WP2 on ZnO(10-10) | r2SCAN meta-GGA | interface energy per unit area 1.07 J/m2
Hf5Sn3 on a Ge(110) substrate | r2SCAN meta-GGA | interface energy per unit area -0.15 J/m2
Pt2Si on a Si(111) substrate, with segregated Mg | r2SCAN meta-GGA | interface energy per unit area 0.22 J/m2
RuAl on GaN(0001) | r2SCAN meta-GGA | interface energy per unit area 1.75 J/m2